Calculated properties

The (20-1) surface of Pt2Ge5 (C2/c) was studied in r²SCAN, where its electron work function equals 4.53 eV. a TiCoSi(101) slab (Pnma, orthorhombic) was studied in r²SCAN, where its electron work function equals 3.91 eV. Within r²SCAN, the (201) surface of WSi (P213) is found to have an electron work function of 4.64 eV. The (100) surface of Ca5Au2 (C2/c) was studied in r²SCAN, where its electron work function equals 2.68 eV. a LiGaGe(11-20) slab (P63mc, hexagonal) was studied in r²SCAN, where its electron work function equals 4.11 eV. Within r²SCAN, a B19 MgCd(011) slab is found to have an electron work function of 3.87 eV. a Nd3TlN(211) slab (Pm-3m, cubic) was studied in r²SCAN, where its electron work function equals 2.73 eV. Within r²SCAN, a Fe2GeSi(103) slab (P4/mmm, tetragonal) (spin polarisation off) is found to have an electron work function of 4.75 eV.